Simulation summary

Within r2SCAN on HSE06 geometries, Al substituting for Ti neighboring an O vacancy in rutile titanium(IV) oxide (P4_2/mnm) (charge +2, spin 1/2, about C1 symmetry, nucleus: Ti with 6 O at 1.87 to 2.18 Å, 2.18 Å from the atom with the most spin) (remark: in a test radical the isotropic part was over 25% off the all-electron value) is found to have a ⁴⁷Ti Fermi contact term a_iso of 3.81 MHz and a dipolar hyperfine constant T for ⁴⁷Ti (A∥ = a_iso + 2T) of -0.19 MHz.